Calculated properties

H2S adsorbed on Si(100)-(2×1), with one NH2 and one H on each dimer, and every NH2 on the same side of the row, coverage 0.85 per nm², intact / rev-vdW-DF2//r2SCAN+rVV10 (remark: not checked against measurements) / electronic adsorption energy ΔE_ads, exothermic negative: -0.33 eV
HF adsorbed on α-quartz SiO2(10-10) with 7.6 vicinal silanols per nm², coverage 0.76 per nm², intact / RPBE-D3//r2SCAN+rVV10 (remark: the same calculation in r2SCAN+rVV10 missed its lab check) / electronic adsorption energy ΔE_ads, exothermic negative: -0.48 eV
Hf(NEt2)4 adsorbed on β-Si3N4(0001) with 6.0 F and 6.0 NH per nm², coverage 0.67 per nm², intact / rev-vdW-DF2//r2SCAN+rVV10 (remark: not checked against measurements) / electronic adsorption energy ΔE_ads, exothermic negative: -0.72 eV
B(OiPr)3 adsorbed on hydroxylated α-Al2O3(0001), with 15.3 bridging OH per nm², coverage 0.73 per nm², intact / rev-vdW-DF2//r2SCAN+rVV10 (remark: not checked against measurements) / electronic adsorption energy ΔE_ads, exothermic negative: -0.82 eV
ClF3 adsorbed on bare rutile TiO2(110), coverage 0.87 per nm², intact / r2SCAN+rVV10 (remark: not checked against measurements; depends on the slab's thickness; at best metastable, as a reacted form is lower in r2SCAN+rVV10) / electronic adsorption energy ΔE_ads, exothermic negative: -0.93 eV
MoF6 adsorbed on bare monoclinic HfO2(-111), coverage 0.76 per nm², intact / RPBE-D3//r2SCAN+rVV10 (remark: not checked against measurements; at best metastable, as a reacted form is lower in r2SCAN+rVV10) / electronic adsorption energy ΔE_ads, exothermic negative: -1.64 eV
Ru(dmbd)(CO)3 adsorbed on Ru(0001) precovered with 10.1 H per nm², 1.59 nm² cell, dmbd: 2,3-dimethylbutadiene / rev-vdW-DF2 (remark: this method missed its lab check on clean surfaces; the search may have missed a lower arrangement of the layer) / adsorbate binding energy (negative = attractive): -3.12 eV
HfCp(NMe2)3 adsorbed on Ge(100)-(2×1), with one H on each dimer atom, coverage 0.78 per nm², intact / rev-vdW-DF2//r2SCAN+rVV10 (remark: not checked against measurements) / electronic adsorption energy ΔE_ads, exothermic negative: -0.61 eV
CH3N(CH3)CH2C(CH3)O adspecies on the Al termination of CuAl2(001) (theta phase) / optB88-vdW//rev-vdW-DF2 (remark: the same calculation in rev-vdW-DF2 missed its lab check) / adsorbate binding energy (negative = attractive): -3.08 eV / formation energy referenced to gas-phase CH4, H2O, NH3 and H2: 2.26 eV
EtSH adsorbed on bare TiN(111), ending in Ti, coverage 1.08 per nm², intact / r2SCAN+rVV10 (remark: this method missed its lab check; the slab's magnetism is unchecked; the slab's magnetism is probably much exaggerated; at best metastable, as a reacted form is lower in r2SCAN+rVV10) / electronic adsorption energy ΔE_ads, exothermic negative: -1.98 eV
EtCpH/Ir(111), EtCpH: 1-ethylcyclopentadiene / RPBE//rev-vdW-DF2 (remark: the same calculation in rev-vdW-DF2 missed its lab check) / adsorbate binding energy (negative = attractive): -0.65 eV / formation energy with CH4(g) and H2(g) as reference states: 7.30 eV
Mo(321) with adsorbed Al(CH3)Cl2 / RPBE//rev-vdW-DF2 (remark: the same calculation in rev-vdW-DF2 missed its lab check; some starts fell apart, so it may be short-lived) / adsorbate binding energy (negative = attractive): -1.82 eV / formation energy w.r.t. Al(s) + CH4(g) + HCl(g) + H2(g): -3.24 eV
CF2 adsorbed on a free monolayer of h-BN, coverage 0.74 per nm², intact / HSE06-D3//r2SCAN+rVV10 (remark: not checked against measurements) / electronic adsorption energy ΔE_ads, exothermic negative: -0.13 eV
cyclo[CH(SiCl3)CHCHCHCH] adsorbed on Si-terminated PtSi(011) (axes b < a < c) / r2SCAN+rVV10//rev-vdW-DF2 (remark: the same calculation in rev-vdW-DF2 missed its lab check) / adsorbate binding energy (negative = attractive): -2.52 eV / formation energy referenced to gas-phase HCl, SiH4, CH4 and H2: 1.56 eV
phenol adsorbed on Si0.5Ge0.5(100)-(2×1), with one H on each dimer atom, coverage 0.82 per nm², intact / r2SCAN+rVV10 (remark: not checked against measurements; one random arrangement of the alloy) / electronic adsorption energy ΔE_ads, exothermic negative: -0.36 eV